DFT results

Calculations on a Si dangling bond (backed by three O) near the interface of SiO2 on Si(110) (4.3 Å into the amorphous SiO2 from interface 2, total charge 0, reaction: Si• + HF → Si-F + H) with r2SCAN (remark: one path at one site in one model; the released atom ends up bonded, not free; may include a change elsewhere in the stack; the reactants have a lower arrangement; not checked against measurements) yield an Ea,fwd of 0.26 eV.
With r2SCAN, we obtain for a Si dangling-bond defect (nearest neighbors: two O, one Si) near the Si₀.₇₅Ge₀.₂₅(110)/SiO₂ interface with the Si₀.₇₅Ge₀.₂₅ epitaxially strained to Si (1.4 Å into the amorphous SiO2 from interface 1, total charge 0, reaction: Si• + H2O → Si-OH + H) (remark: one path at one site in one model; the released atom ends up bonded, not free; an end point may not be fully relaxed; more than one step, with one saddle converged; the path dips below its start; not checked against measurements) an Ea,fwd of 0.40 eV.
With HISS, we obtain for near-interfacial oxygen vacancy in the Si₄O₅N₂/Si(001) system (4.7 Å into the amorphous Si4O5N2 from interface 1, total charge 0, reaction: among the atoms of Si-Si + H2, a step that breaks H-H and forms Si-H and Si-H) (remark: one path at one site in one model; a more direct path may be much lower; may include a change elsewhere in the stack; not checked against measurements) an Ea,fwd of 1.16 eV and a reverse energy barrier of 4.22 eV.
With HSE06, we obtain for V_O near the a-SiO₂/a-InGaZnO₄ interface (1.6 Å into the amorphous SiO2 from interface 1, total charge 0, reaction: the O vacancy + H2 → 2 H on its cations) (remark: one path at one site in one model; the bonds that change differ from those named; may include a change elsewhere in the stack; not checked against measurements) an Ea,fwd of 1.84 eV, a reverse energy barrier of 2.20 eV and an energy of the final state relative to the initial state of -0.36 eV.
With HSE06, we obtain for a Si3≡C• dangling bond near the SiO₂/4H-SiC(11̄00) interface (0.2 Å into the 4H-SiC from interface 1, total charge 0, reaction: C• + H2 → C-H + H) (remark: one path at one site in one model; this method missed its lab check) an Ea,fwd of 0.50 eV, a reverse energy barrier of 0.50 eV and an energy of the final state relative to the initial state of 0.00 eV.
Calculations on regular O atom near the a-Al₂O₃/a-InGaZnO₄ interface (6.6 Å into the amorphous InGaZnO4 from interface 2, total charge +1, reaction: O-H → H on another O, sought towards the channel's middle) with r2SCAN (remark: one path at one site in one model; may include a change elsewhere in the stack; not checked against measurements) yield an Ea,fwd of 1.24 eV.